Y6Rh5Cu [Cmmm] was studied in r2SCAN, where its cell volume per atom equals 20.1 Å^3/atom.

Na5YbTaP4 [Cc] was studied in r2SCAN, where its cell volume per atom equals 23.7 Å^3/atom.

Within r2SCAN, hexagonal AlGaV$_{4}$N$_{2}$ [P$\bar{6}$m2] is found to have a cell volume per atom of 11.6 Å^3/atom.

Within r2SCAN, Ca2Zn3InAl4 [P-4m2] is found to have a cell volume per atom of 20.2 Å^3/atom.

Within r2SCAN, monoclinic Ag$_{2}$Y$_{5}$ [C2/c] is found to have a cell volume per atom of 28.8 Å^3/atom.

hexagonal Sn$_{3}$Zr$_{5}$Mg [P6$_{3}$/mcm] was studied in r2SCAN, where its cell volume per atom equals 21.9 Å^3/atom.

triclinic MgMo$_{2}$O$_{10}$P$_{2}$ [P1] was studied in r²SCAN+U, where its cell volume per atom equals 12.3 Å^3/atom.

Within r²SCAN+rVV10, orthorhombic UFeCsSe$_{3}$ [Cmcm] is found to have a cell volume per atom of 29.3 Å^3/atom.